a free-standing (001) film of 6 cation layers cut from polar orthorhombic (Pca21) Hf0.5Zr0.5O2, polar axis c, Hf and Zr in alternate planes, 1×2 cell, with 2 × (OH⁻ added on the positive face and H⁺ added on the negative face), doped with 1 Ce for Hf per 53 Å² cell, dopants in the outermost cation layer at the polarization's positive face | PBEsol on r2SCAN+rVV10 geometries (remark: not checked against measurements) | doping energy per Ce atom, fluorite CeO$_{2}$ source and m-HfO$_{2}$ sink: -0.221 eV per Ce